First-principles data

We ran r2SCAN on Ba<sub>6</sub>ThO<sub>8</sub> (space group Fm-3m) and found that its theoretical band-gap energy is 3.13 eV.
We ran HSE06 on Cs<sub>2</sub>Nd<sub>2</sub>(SeO<sub>3</sub>)(TeO<sub>3</sub>)I<sub>4</sub> (space group P2<sub>1</sub>/m) (remark: 4f levels left out) and found that its theoretical band-gap energy is 4.49 eV.
When BaC<sub>7</sub> (space group Cmmm) is calculated with r2SCAN, the theoretical band-gap energy is 0.00 eV.
We ran HSE06 on Ga<sub>3</sub>Si<sub>6</sub>P<sub>3</sub>N<sub>16</sub> (space group P1) and found that its theoretical band-gap energy is 5.83 eV.
We ran HSE06 on Pb3LaTiNb3O14 (space group P1) and found that its theoretical band-gap energy is 2.75 eV.
When BiBr3 (space group R-3c) is calculated with G0W0 with spin-orbit coupling, the theoretical band-gap energy is 1.99 eV.
Experimentally, AlN (wurtzite, P63mc) has a band gap of 6.2 eV (300 K, direct). We ran HSE06 on AlN (space group Pmn2<sub>1</sub>) and found that its theoretical band-gap energy is 5.38 eV.
When Sc<sub>2</sub>Pt<sub>6</sub>Zn<sub>11</sub> (space group R-3m) is calculated with r2SCAN, the theoretical band-gap energy is 0.00 eV.